Simulation summary

r²SCAN+rVV10 run on (101)-oriented alpha-cristobalite SiO2 with 4.9 Q3 Si-OH surface sites per nm², band of the Si-O stretch of OH bonded to Si (mixed with the motion of the slab's own bonds; bend of OH bonded to Si; 7 modes per cell) at the reacting site after the step Sn-O-H* + HfCl4 → Sn-O-HfCl3* + HCl (earlier: SnCl4 binds at O-H and loses Cl as HCl, then H2O replaces the grafted group's Cl with OH, releasing HCl (three times)), 1.6 nm² cell (remark: such values missed their lab check in r2SCAN+rVV10; the product may have lower forms) finished: lowest harmonic frequency in the band = 935 cm-1, ν̃_harm of the band's highest-wavenumber component = 1004 cm-1, harmonic frequency (E ⊥ surface) = 958 cm-1, harmonic vibrational wavenumber for polarisation in the surface plane = 953 cm-1